Calculated properties

MgHf3Pt2 (space group Pmc21), (110) surface, 7.8 Å film | PBEsol | work function 3.65 eV
In2F3(010) (space group C2/m, monoclinic), 6.5 Å thick film | HSE06 | ionization energy 5.52 eV
KCuTe (space group P6_3/mmc, hexagonal), Pb_Cu, on 1 of 8 sublattice sites | PBEsol (remark: doubtful: the moment doesn't fit the electron count, so bands are partly filled on this k-mesh) | computed widest gap near the Fermi level 0.341 eV | computed gap between filled and empty levels 0.000 eV
NbRhCu4 (space group F-43m, cubic) | SG4 | density of states within about 0.4 eV of the Fermi level 0.411 states/eV per atom
NaAg11Sb4O16 (space group P2, monoclinic) | HSE06 | mean distance from Ag to its 2 nearest neighbours 2.315 Å | mean distance from Na to its 2 nearest neighbours 2.403 Å
U2PN2 (space group I4/mmm, tetragonal) | PBEsol | net magnetic moment 0.55 μB/atom
Sc3BiS6 (space group P2_1/m, monoclinic) | PBEsol | formation energy -1.57 eV/atom
La2Rh3ZnSi4 (space group P-4m2), neutral Zn-on-Si antisite (site 1 of 3), 40-atom cell | r2SCAN | mean outward shift of the defect site's first shell of neighbours 0.088 Å | largest shift of a host atom 0.097 Å
Zr4PtGa3 (space group Pmm2), Pd substituting for Pt, 1 in 4 | PBEsol | substitution energy 0.89 eV
1T-PdTe2, Ru_Pd, on 1 of 9 sublattice sites | r2SCAN | lattice constant a 4.056 Å | lattice constant c 5.234 Å | mean distance from the doped site to its 6 nearest neighbours 2.635 Å | change in volume per atom -0.442 %
Ba4As2S (space group Fd-3m) | r2SCAN | volume 44.3 Å³/atom
SrPdAuAsSb (space group P4/nmm) | PBEsol | density of states within about 0.4 eV of the Fermi level 0.395 states/eV per atom